Crystal	Symmetry	Method	Result
RbH2AsO3Se	Cm	r2SCAN shifted to the HSE06 gap	refractive index at long wavelengths 1.76; electronic permittivity 3.11; refractive index at 589 nm 1.80; birefringence at long wavelengths 0.208; birefringence at 589 nm 0.229; Abbe number 31
monoclinic PbEuO2H2Br2	Cm, #8	r2SCAN shifted to the HSE06 gap	refractive index at long wavelengths 2.04; electronic permittivity 4.17; refractive index at 589 nm 1.89; birefringence at long wavelengths 0.143; birefringence at 589 nm 0.190; onset of direct absorption at 1 per μm 1.79 eV
tetragonal BiBa5SbO2	P4/mmm, #123	r2SCAN shifted to the HSE06 gap + spin-orbit coupling	refractive index at long wavelengths 2.84; electronic permittivity 8.08; refractive index at 589 nm 3.02; birefringence at long wavelengths 0.283; birefringence at 589 nm 0.063; onset of direct absorption at 1 per μm 0.74 eV
tetragonal ordered KMg0.5Cd0.5As	P-4m2, #115	r2SCAN+rVV10 shifted to the HSE06 gap	refractive index at long wavelengths 2.73; electronic permittivity 7.47; refractive index at 589 nm 3.11; birefringence at long wavelengths 0.113; birefringence at 589 nm 0.029; onset of direct absorption at 1 per μm 1.38 eV